First-principles data

PBEsol on r²SCAN+rVV10 geometries gives a free-standing (110) film of 6 cation layers cut from rutile (P42/mnm) TiO2 (2×1 cell, bare, doped with 2 Ga for Ti and 1 O vacancy per 38 Å² cell, dopants in the outermost cation layer) (remark: not checked against measurements) a solution energy (taking up β-Ga2O3 and giving off rutile TiO2) of 0.569 eV per Ga and an E_vac offset change vs. undoped film (dopant-side face − far face) of -0.33 eV.
one-shot HSE06 on r²SCAN+rVV10 orbitals and geometries predicts that an unsupported w-AlN(0001) film (P6_3mc, 7 cation layers) (2×2 cell, 3 OH⁻ on the positive face and 3 H⁺ on the negative face, 1 Ga substituting Al per 33 Å² cell, dopants in the outermost cation layer of the positive face) (remark: not checked against measurements) has a solution energy (taking up wurtzite GaN and giving off wurtzite AlN) of 0.076 eV per Ga.